We ran rev-vdW-DF2 on pyrophyllite dehydroxylate (Al₂Si₄O₁₁) and found that its energy of formation is -2.99 eV/atom.
When In4Ga2Se5S (space group P3m1) is calculated with r2SCAN+D3(BJ), the lattice constant a is 3.904 Å and the lattice constant c is 24.81 Å.